Crystal  Symmetry  Method  Result  measured
zirconium tetrabromide  No. 15  r²SCAN+rVV10  energy above the convex hull 0.0 meV/atom; cohesion energy 3.96 eV per atom; density 4.25 g/cc  ZrBr4 (Pa-3): cohesive energy = 3.75 eV per atom (heats of formation), density = 3.98 g/cm³
Ta3MnRu2  No. 65  DFT-r2SCAN  net magnetic moment μ 0.13 μB/atom  -
magnetoplumbite-type lead hexaaluminate  -  DFT-r2SCAN  electron eff. mass (ab plane) 0.41 m_0; electron m* (∥ c) 32 m_0  -
C12H12CuN8  No. 2  r²SCAN+rVV10  electron effective mass m* 16.00 m_0  -
C14H10O2N2Br2  No. 2  r²SCAN+rVV10  Bader partial charge averaged over C sites 0.17 e; Bader partial charge averaged over H sites 0.20 e; Bader partial charge averaged over O sites -1.21 e; Bader partial charge averaged over N sites -0.86 e; Bader partial charge averaged over Br sites -0.10 e  -
BaSrPH  Amm2  r²SCAN+rVV10  b-axis hole effective mass 0.30 m_0; hole eff. mass (a direction) 1.1 m_0; effective hole mass along the crystallographic c axis 1.2 m_0  -
SnSb11  P3m1  r²SCAN+rVV10  elastic stiffness constant C11 90.9 GPa; elastic stiffness constant C12 32.8 GPa; elastic stiffness constant C13 23.0 GPa; elastic stiffness constant C33 39.2 GPa; elastic stiffness constant C44 22.8 GPa; elastic stiffness constant C14 -9.4 GPa  -
tantalum pentafluoride  No. 62  r²SCAN+rVV10  elastic stiffness constant C44 14.1 GPa; elastic stiffness constant C55 0.7 GPa; elastic stiffness constant C66 9.6 GPa  -